DFT results

AgIrO2 [R-3m, no. 166] by r2SCAN → enthalpy of formation -0.49 eV per atom